Calculated properties

crystal; space group; case; functional; density of states within about 0.2 eV of the Fermi level [states/eV per atom]
Nb2WSi2; P4/mbm; (100) surface, 13.1 Å film; r2SCAN; 0.446